Calculated properties

Task: estimate the PBEsol result for sodium hydrogen difluoride (space group R-3m).
Answer: highest Γ-point phonon frequency of the simulation cell 1640 1/cm

Task: estimate the PBEsol result for CaMg2WO6 (space group R3).
Answer: orientationally averaged electronic relative permittivity εr,∞ 4.158, direction-averaged n(0) 2.039 and birefringence (ne − no) -0.035

Task: estimate the PBEsol result for NaAs3 (space group R-3m).
Answer: volumetric mass density 3.102 g/cc, nearest-neighbor distance averaged over all atoms 2.443 Å, length of lattice vector a 5.155 Å, c 17.29 Å and first-shell ⟨d⟩ at the As site 2.243 Å

Task: estimate the HSE06 result for Cu2InScSe3S (space group P1) (remark: without LO-TO splitting).
Answer: highest phonon wavenumber at q = 0 (without LO–TO splitting) 344 1/cm

Task: estimate the PBEsol result for ordered K0.6Li0.4I (space group Imm2).
Answer: formation energy per atom -1.50 eV per atom

Task: estimate the rev-vdW-DF2 result for ScNiSn (space group F-43m).
Answer: formation energy per atom -0.65 eV per atom

Q: What does MACE-MPA-0 (machine-learned potential) give for ordered Ge0.5Si0.5O2 (space group P2221)?
A: The formation energy per atom is -2.38 eV per atom.

Q: What does HSE06 give for zinc aluminum selenide (space group P-42m)?
A: The calculated band gap is 3.09 eV.
Experimentally, ZnAl2Se4 (phase not stated) has a band gap of 3.68 eV (single crystal, 10 K, direct, A exciton series limit, E||c, excitonic reflection spectra).

Task: estimate the TM result for Y3InSc4Te4 (space group I4mm).
Answer: average DOS within approximately ±0.4 eV of the Fermi level 0.886 states/eV per atom

Task: estimate the PET-OMat-S+D3(BJ) (machine-learned potential) result for Bi3SbSe2Te4 (space group R3m).
Answer: Voigt–Reuss–Hill shear modulus 17.90 GPa, Young's modulus E in the Hill approximation 46.13 GPa, second-order elastic constant C11 63.25 GPa, second-order elastic constant C12 20.09 GPa, second-order elastic constant C13 27.53 GPa and second-order elastic constant C33 50.36 GPa

Task: estimate the r²SCAN result for ordered AlAs0.2Sb0.8 (space group Cm).
Answer: lowest Γ-point phonon frequency excluding acoustic modes (imaginary reported as negative) 64.23 1/cm

Q: What does PET-OMat-S (machine-learned potential) give for Fe2CuAl3 (space group P4/mmm)?
A: The V/N is 12.2 Å3/atom.

Q: What does MACE-MPA-0 (machine-learned potential) give for Zr3Sc3Ru2Pt4 (space group I4/mmm) (remark: without LO-TO splitting)?
A: The highest phonon wavenumber at q = 0 (without LO–TO splitting) is 233 1/cm.

Task: estimate the PET-MAD-S 1.6 (machine-learned potential) result for ordered Sr0.25Ca0.75S (space group Cmmm).
Answer: formation energy per atom -2.48 eV per atom

Q: What does PET-MAD-S 1.6 (machine-learned potential) give for vanadium aluminum carbide MAX phase (space group P63/mmc) (under uniaxial strain of -3% in the [11-20] direction) (remark: without LO-TO splitting)?
A: The highest phonon wavenumber at q = 0 (without LO–TO splitting) is 727 1/cm.

Task: estimate the HSE06 result for Ni6GeSi2 (space group P-62m) (remark: doubtful: it relaxed to a cell whose proportions differ from the given one's by over 8%).
Answer: V/N 11.2 Å3/atom

Task: estimate the PET-OMAD-S (machine-learned potential) result for InAl3P3As (space group Pmm2) (remark: without LO-TO splitting).
Answer: highest phonon wavenumber at q = 0 (without LO–TO splitting) 437 1/cm

Q: What does r²SCAN give for V4N (space group Cmmm)?
A: The calculated band gap is 0.00 eV.

Task: estimate the HSE06 result for orthorhombic beryllium silicon nitride (space group Pna21) (under biaxial strain of +1.6% in the (001) plane, other dimensions fixed).
Answer: calculated band gap 6.55 eV

Task: estimate the HISS result for AuIrO2 (space group P63/mmc) (remark: without LO-TO splitting).
Answer: highest phonon wavenumber at q = 0 (without LO–TO splitting) 710 1/cm

Task: estimate the PET-OMAD-S (machine-learned potential) result for CuInSTe (space group I212121).
Answer: V/N 24.9 Å3/atom

Task: estimate the PBEsol result for CaPt3B (space group P4mm).
Answer: basal-plane ρλ 17.28 10⁻¹⁶ Ω m², c-axis resistivity–mean free path product 12.91 10⁻¹⁶ Ω m², ν_VRH 0.399, polycrystalline longitudinal sound velocity 4.095 km s⁻¹, transverse acoustic velocity vT in polycrystalline form 1.682 km s⁻¹ and elastic Debye temperature θD 227.8 K

Q: What does LAK give for TiSiO4 (space group P2/c) (on the lattice of SnSiO4)?
A: The calculated lowest direct bandgap is 2.781 eV.

Q: What does r²SCAN give for Li2InGaS4 (space group I-4)?
A: The V/N is 21.4 Å3/atom.